crystal & space group & theory & result \\
\hline
MoO3(100) (Pnma)/PbSe(110) (Fm-3m) heterojunction & - & r²SCAN+rVV10 with HSE06 band edges & valence band offset ΔE_v (positive if lower in PbSe) -2.70 eV; conduction band offset ΔE_c (positive if lower in PbSe) 0.192 eV \\
TmAu(110) (Pm-3m)/BaTiO3(11-20) (R3m) junction & - & r²SCAN+rVV10 & shortest distance across the interface 2.06 angstrom; potential step due to the interface dipole 0.112 eV \\
ScNi2SbO6 & R3 & r²SCAN & net spin moment 0.00 μB/atom \\
P-3m1 Rb2PtC2(10-10) on Fm-3m SrO(100) & - & r²SCAN+rVV10 with HSE06 band edges & valence band offset ΔE_v (positive if lower in SrO) 2.49 eV; conduction band offset ΔE_c (positive if lower in SrO) -0.799 eV \\